Calculated properties

At the DFT (PBE) level, a sheet of HfZrS4 (+3% biaxial strain in its plane) shows a calculated Eg (direct) of 1.518 eV.
At the r2SCAN meta-GGA level, GeSiC2 (P-6m2) shows a calculated Eg (direct) of 1.870 eV.
At the LAK level, ordered Zr0.5Hf0.5O2 (P-4m2) shows a calculated Eg (direct) of 5.068 eV.
At the DFT (PBEsol) level, AgIn2NaS4 (C2/m) (1 GPa) shows a calculated Eg (direct) of 1.011 eV.
According to mBJ, Li2O6TaV (R3) has a calculated Eg (direct) of 3.214 eV.
According to r2SCAN meta-GGA, Mg3S2Se (P3m1) has a calculated Eg (direct) of 3.424 eV.
According to HSEsol, SbNiO3 (R3) has a calculated Eg (direct) of 2.847 eV and a largest on-site spin moment of 1.699 μ_B.
According to GW (G₀W₀@PBEsol), Pb4Se3S (Pm-3m) has a calculated Eg (direct) of 0.582 eV.